Compound & Space group & Case & Theory & Remark & Result \\
\hline
ZrHfO$_4$ & #4 & La at the Zr position ($\mathrm{La_{Zr}}$), alloy with an ordered atomic arrangement & DD-RSH-CAM & this method missed its lab check on levels & emission width at 300 K (electron capture at charge 0) 0.85 eV \\
hexagonal La2O3 & P-3m1 & vanadium (V, which isn't a vacancy) on La's site & DFT-HSE06 & this method missed its lab check on levels & emission width at 300 K (electron capture at charge +2) 0.85 eV \\
wurtzite CdS & P63mc & W on Cd's site & DD-RSH-CAM & - & emission width at 300 K (hole capture at charge +1) 0.43 eV \\
alpha-Al2O3 & R-3c & Co on Al's site & DFT-HSE06 & this method missed its lab check on levels & emission width at 300 K (hole capture at charge -2) 0.78 eV \\
wurtzite BeO & P63mc & Cu on Be's site & DFT-HSE06 & this method missed its lab check on levels & emission width at 300 K (electron capture at charge 0) 0.81 eV \\
h-BN & P63/mmc & interstitial Ni & DD-RSH-CAM & a lower state may be missing; this method missed its lab check on levels & emission width at 300 K (electron capture at charge +2) 0.63 eV \\
Al$_7$InN$_8$ & #8 & W at the In position ($\mathrm{W_{In}}$), alloy with an ordered atomic arrangement & DFT-HSE06 & - & emission width at 300 K (hole capture at charge +1) 0.61 eV \\
3C-SiC & - & Ni at the Si position ($\mathrm{Ni_{Si}}$) & DD-RSH-CAM & this method missed its lab check on levels & emission width at 300 K (electron capture at charge 0) 0.36 eV \\
cubic GaP & - & B at the P position ($\mathrm{B_{P}}$) & DD-RSH-CAM & may be too deep & emission width at 300 K (electron capture at charge -1) 0.29 eV \\
2H-MoS$_2$ & - & Si at the S position ($\mathrm{Si_{S}}$) & DFT-HSE06 & not converged with the cell's size & emission width at 300 K (electron capture at charge 0) 0.19 eV \\
macedonite (TiPbO$_3$) & - & Cu at the Pb position ($\mathrm{Cu_{Pb}}$) & DD-RSH-CAM & this method missed its lab check on levels & emission width at 300 K (hole capture at charge -1) 0.80 eV \\
GeSi3 & P-4m2 & Rh on Ge's site, an ordered alloy & DFT-HSE06 & this method missed its lab check on levels & emission width at 300 K (electron capture at charge +1) 0.22 eV \\
monoclinic ZrO2 & P21/c & interstitial K & DFT-HSE06 & a lower state may be missing; the carriers may be the host's own; this method missed its lab check on levels & emission width at 300 K (hole capture at charge 0) 0.56 eV \\
orthorhombic Ta$_3$N$_5$ & - & Ni at the Ta position ($\mathrm{Ni_{Ta}}$), Wyckoff position 8f, coordinated by 6 N at 2.09 Å on average & DD-RSH-CAM & this method missed its lab check on levels & emission width at 300 K (electron capture at charge -2) 0.53 eV \\
alpha-AlF$_3$ & #167 & Sn at the Al position ($\mathrm{Sn_{Al}}$) & DFT-HSE06 & this method missed its lab check on levels & emission width at 300 K (hole capture at charge 0) 0.99 eV \\
zircon-type HfSiO$_4$ & - & Al at the Si position ($\mathrm{Al_{Si}}$) & DD-RSH-CAM & a lower state may be missing; this method missed its lab check on levels & emission width at 300 K (electron capture at charge 0) 0.80 eV \\
GaAl7N8 & Cm & Mo on Al's site, an ordered alloy, on the 4b site with 4 N neighbours at a mean 1.89 Å & DFT-HSE06 & - & emission width at 300 K (electron capture at charge +2) 0.63 eV \\
rutile TiO$_2$ & - & Ca at the Ti position ($\mathrm{Ca_{Ti}}$) & DD-RSH-CAM & - & emission width at 300 K (electron capture at charge -1) 0.79 eV \\
Si$_2$ON$_2$ & #36 & B at the O position ($\mathrm{B_{O}}$) & DFT-HSE06 & - & emission width at 300 K (hole capture at charge -1) 0.66 eV \\
diamond cubic Si & Fd-3m & Cu on Si's site & DFT-HSE06 & this method missed its lab check on levels & emission width at 300 K (electron capture at charge 0) 0.26 eV \\
rhombohedral YOF & - & Ti at the Y position ($\mathrm{Ti_{Y}}$) & DFT-HSE06 & this method missed its lab check on levels & emission width at 300 K (hole capture at charge 0) 0.83 eV \\
zinc-blende AlAs & #216 & Mn at the Al position ($\mathrm{Mn_{Al}}$) & DFT-HSE06 & this method missed its lab check on levels & emission width at 300 K (electron capture at charge 0) 0.24 eV \\
2H-WSe2 & P63/mmc & Cl on Se's site & DD-RSH-CAM & not converged with the cell's size; this method missed its lab check on levels & emission width at 300 K (hole capture at charge 0) 0.24 eV \\
β-Ga$_2$O$_3$ & - & Cu interstitial defect ($\mathrm{Cu_{i}}$) & DFT-HSE06 & a lower state may be missing; this method missed its lab check on levels & emission width at 300 K (electron capture at charge +2) 0.71 eV \\
AlSb & F-43m & Si on Al's site & DD-RSH-CAM & a charge may not be stable; this method missed its lab check on levels & emission width at 300 K (hole capture at charge 0) 0.22 eV \\
tetragonal TiBaO$_3$ & - & Mo at the Ba position ($\mathrm{Mo_{Ba}}$) & DFT-HSE06 & the perfect host is probably unstable at 0 K & emission width at 300 K (hole capture at charge +3) 0.63 eV \\
ceria (CeO$_2$) & - & Ti at the Ce position ($\mathrm{Ti_{Ce}}$) & DD-RSH-CAM & this method missed its lab check on levels & emission width at 300 K (electron capture at charge +3) 0.86 eV \\
zincite (ZnO) & - & Au at the Zn position ($\mathrm{Au_{Zn}}$) & DD-RSH-CAM & this method missed its lab check on levels & emission width at 300 K (electron capture at charge +1) 0.51 eV \\
diamond (C) & - & substitutional Ca impurity ($\mathrm{Ca_{C}}$) & DFT-HSE06 & - & emission width at 300 K (electron capture at charge 0) 0.42 eV \\
HfO$_2$ & #137 & Fe interstitial defect ($\mathrm{Fe_{i}}$) & DD-RSH-CAM & a lower state may be missing; this method missed its lab check on levels & emission width at 300 K (electron capture at charge +3) 0.81 eV \\
Si$_2$CN$_4$ & #41 & As at the C position ($\mathrm{As_{C}}$) & DD-RSH-CAM & a lower state may be missing; this method missed its lab check on levels & emission width at 300 K (electron capture at charge 0) 0.68 eV \\
zinc-blende AlP & - & Sb at the Al position ($\mathrm{Sb_{Al}}$) & DFT-HSE06 & - & emission width at 300 K (hole capture at charge +1) 0.34 eV \\